Computed values

Q: What does r²SCAN give for iron antimonate (space group Cmmm, orthorhombic) (-1.2% uniaxial strain along [010])?
A: The lattice parameter a is 6.450 angstrom, the lattice constant b is 6.615 angstrom, the length of lattice vector c is 3.097 angstrom, the density is 6.073 g/cc, the mean NN distance is 1.982 angstrom and the shortest bond length from Sb to its first coordination sphere is 1.958 angstrom.
When unstrained FeSbO4 (rutile, P42/mnm) is measured, the density is 6 g/cm³ (powder).

Task: estimate the PBE result for ZnGeSi2P4 (space group I-4, tetragonal).
Answer: N(E) within ~0.2 eV of EF 0.247 states/eV per atom

Q: What does PBEsol give for a sheet of In2Sb2S3Te2Se?
A: The mean NN distance is 2.619 angstrom, the geometric thickness (center to center of the outermost atoms) is 6.920 angstrom, the lattice parameter a is 3.871 angstrom, the lattice constant b is 14.63 angstrom and the average In-site bond length (5 nearest neighbors) is 2.674 angstrom.

Task: estimate the SCAN result for Sn2Ag3Ni3 (space group Pm, monoclinic).
Answer: N(E) within ~0.2 eV of EF 0.503 states/eV per atom

Task: estimate the PBEsol result for Mg2GeSiO6 (space group R3, rhombohedral) (+2% biaxial strain in the (0001) plane, other dimensions held) (remark: doubtful).
Answer: elastic strain energy 11.82 meV per atom

Q: What does LDA give for wurtzite InSb (space group P63mc) (-1.5% biaxial strain in the (0001) plane)?
A: The lowest q = 0 optical phonon frequency ν_opt (minus sign if imaginary) is 27.76 cm⁻¹.

Task: estimate the PBE result for a sheet of ReMoS4 (+1% uniaxial strain in its plane, at right angles to a shortest lattice vector).
Answer: lattice parameter a 3.138 angstrom, lattice constant b 5.618 angstrom, mean NN distance 2.399 angstrom, geometric thickness (center to center of the outermost atoms) 3.252 angstrom, shortest bond length from S to its first coordination sphere 2.386 angstrom and distance from S to its farthest first-shell neighbor 2.475 angstrom

Q: What does MACE-MPA-0 (machine-learned potential) give for Ru2CaSrO6 (space group P4/mmm, tetragonal) (remark: without LO-TO splitting)?
A: The highest-frequency Γ mode without LO–TO splitting is 679 cm⁻¹.

Task: estimate the PBE result for MoWTi2C4 (space group C2/m, monoclinic) (+1% biaxial strain in the (001) plane).
Answer: cell volume per atom 10.4 A^3/atom

Task: estimate the GFN1-xTB (tight binding) result for Ga2In3P5 (space group R3m, rhombohedral) (-1.5% biaxial strain in the (0001) plane).
Answer: cell volume per atom 24.1 A^3/atom

Task: estimate the PBEsol result for Ni4GeSi3 (space group R3, rhombohedral) (-0.5% biaxial strain in the (0001) plane).
Answer: relative change in the (0001) interplanar spacing 0.550 %

Q: What does LAK give for Sb2AlFeO6 (space group Pmm2, orthorhombic) (remark: not the ground state; doubtful: it includes the strain energy of another functional's geometry)?
A: The formation energy from the elements is -1.88 eV atom⁻¹.